C20H14N6PdS4 (space group P-1, triclinic) was studied in r²SCAN+rVV10, where its enthalpy of formation equals 0.09 eV/atom.

Na6I5Cl (space group C2/m) was studied in r²SCAN+rVV10, where its enthalpy of formation equals -1.56 eV/atom.

Within r2SCAN, LiC6 (space group P6/mmm) is found to have an enthalpy of formation of -0.03 eV/atom.

La5Al (space group Cmmm) was studied in r2SCAN, where its enthalpy of formation equals -0.11 eV/atom.

Fe4Ni15Ir (space group P4/mmm, tetragonal) was studied in r2SCAN, where its enthalpy of formation equals -0.09 eV/atom.

C7H6AgF3N2O2 (space group P-1) was studied in r²SCAN+rVV10, where its enthalpy of formation equals -0.57 eV/atom.

Within r2SCAN, Ca3PdAg3 (space group C2/m, monoclinic) is found to have an enthalpy of formation of -0.38 eV/atom.

Within r²SCAN+rVV10, NaAg2YBr6 (space group R3, rhombohedral) is found to have an enthalpy of formation of -1.37 eV/atom.

Within r2SCAN, Sc3Cu2Ga4 (space group C2/m) is found to have an enthalpy of formation of -0.59 eV/atom.

Within r2SCAN, YSc2Al3 (space group P4/mmm, tetragonal) is found to have an enthalpy of formation of -0.46 eV/atom.

RuRhAlGe (space group F-43m) was studied in r2SCAN, where its enthalpy of formation equals -0.63 eV/atom.

Within r2SCAN, Sr3BiO6 (space group R-3, rhombohedral) is found to have an enthalpy of formation of -2.16 eV/atom.

Within r2SCAN, Zr4ZnGa (space group P4/mcc) is found to have an enthalpy of formation of -0.35 eV/atom.

Within r²SCAN+U, Gd6NpO12 (space group R-3) is found to have an enthalpy of formation of -3.72 eV/atom.

C25H28O4 (space group P1, triclinic) was studied in r²SCAN+rVV10, where its enthalpy of formation equals -0.19 eV/atom.

PdSnTe3 (space group P21/m, monoclinic) was studied in r²SCAN+rVV10, where its enthalpy of formation equals -0.25 eV/atom.

LiTl2AsF6 (space group Fm-3m, cubic) was studied in r2SCAN, where its enthalpy of formation equals -2.22 eV/atom.

Within r²SCAN+rVV10, PdIrTe4 (space group P2/m) is found to have an enthalpy of formation of -0.35 eV/atom.

Within r²SCAN+rVV10, C12H26Cl2N2O2 (space group P-1, triclinic) is found to have an enthalpy of formation of -0.33 eV/atom.

Cs3PuF7 (space group Cm) was studied in r2SCAN, where its enthalpy of formation equals -3.45 eV/atom.

Within r2SCAN, SrCu4Ga4 (space group I4/m, tetragonal) is found to have an enthalpy of formation of -0.19 eV/atom.

Sr2NiRhO6 (space group Fm-3m, cubic) was studied in r²SCAN+U, where its enthalpy of formation equals -1.90 eV/atom.

Within r2SCAN, FrRa2Nb3O10 (space group P4/mmm, tetragonal) is found to have an enthalpy of formation of -2.97 eV/atom.

Ti2IrPt5 (space group Pbam, orthorhombic) was studied in r2SCAN, where its enthalpy of formation equals -0.90 eV/atom.

Within r2SCAN, MgPd2Zn (space group P4/mmm) is found to have an enthalpy of formation of -0.67 eV/atom.

Within r²SCAN+U, ZnMnGe2O6 (space group C2/c, monoclinic) is found to have an enthalpy of formation of -1.91 eV/atom.

Within r2SCAN, Gd3NCl6 (space group P-1, triclinic) is found to have an enthalpy of formation of -2.50 eV/atom.

Within r2SCAN, ScFeC (space group Cmmm, orthorhombic) is found to have an enthalpy of formation of -0.24 eV/atom.

Within r2SCAN, Li3Mg2RuO6 (space group C2/m, monoclinic) is found to have an enthalpy of formation of -2.20 eV/atom.

Within r2SCAN, Ag3In2 (space group P-3m1, trigonal) is found to have an enthalpy of formation of -0.04 eV/atom.

Ba2Pd6SbTe (space group C2/m, monoclinic) was studied in r2SCAN, where its enthalpy of formation equals -0.70 eV/atom.

Within r²SCAN+rVV10, C10H5N3O2 (space group Pna21, orthorhombic) is found to have an enthalpy of formation of 0.11 eV/atom.